{"formula": "YMg2In3(013) slab", "sg": "Pmmm", "xc": "PBEsol", "workfunction [eV]": 4.0}
{"formula": "KSrN4(112) slab", "sg": "C2/m", "xc": "r2SCAN+rVV10", "workfunction [eV]": 1.3}
{"formula": "Sc2Mg2Rh(001) slab", "sg": "I4/mmm", "xc": "r²SCAN", "workfunction [eV]": 3.0}
{"formula": "CaPtCd(100) slab", "sg": "Pnma", "xc": "r²SCAN", "workfunction [eV]": 2.8}